GGA-PBEsol predicts that the band of the antisymmetric C-H stretch of CH3 bonded to N (the lower in wavenumber of 2 such; 3 modes per cell) at the reacting site after the step O-Hf(C5H5)(NMe2)2* → O-HfH(C5H5)(NMe2)* + MeN=CH2 (earlier: HfCp(NMe2)3 binds at O-H and loses NMe2 as HNMe2) on α-cristobalite SiO2(101) with 4.9 single silanols per nm² (1.6 nm² cell) (remark: not checked against measurements; the product may have lower forms) has a surface-normal component of the infrared intensity per cell of 2.8 km/mol.
GGA-PBEsol gives the band of the wag of BH2 bonded to Ge and Si (one mode per cell) at the reacting site after the step B2H6(g) → BH3* + BH3(g) (at the two atoms of one dimer (bare Si and bare Ge)) on Si(001)-(2×1) surface terminated with hydrogen except at the reaction site (2.4 nm² cell) (remark: not checked against measurements; the product may have lower forms) a surface-normal component of the infrared intensity per cell of 0.0 km/mol.